Simulation summary

We ran r2SCAN meta-GGA on WAlC<sub>2</sub> [P6<sub>3</sub>/mmc] and found that its width of the hyperbolic range of photon energy is 0.00 eV, its chroma C* is 7, its lightness L* is 57, its redness a* is 4, its yellowness b* is -6 and its least plasma energy over polarisations is 4.23 eV.
When La<sub>2</sub>YO<sub>4</sub> [Fd-3m] is calculated with r2SCAN meta-GGA, the width of the hyperbolic range of photon energy is 0.00 eV, the chroma C* is 9, the lightness L* is 42, the redness a* is 9, the yellowness b* is -1 and the least plasma energy over polarisations is 1.70 eV.
We ran r2SCAN meta-GGA on Na3PtIn [P-6m2] and found that its width of the hyperbolic range of photon energy is 0.00 eV, its chroma C* is 12, its lightness L* is 83, its redness a* is 7, its yellowness b* is 10 and its least plasma energy over polarisations is 4.39 eV.
We ran r2SCAN meta-GGA on Nb3W2S10 [P-3m1] and found that its width of the hyperbolic range of photon energy is 0.26 eV, its chroma C* is 11, its lightness L* is 57, its redness a* is 4, its yellowness b* is -10 and its least plasma energy over polarisations is 0.04 eV.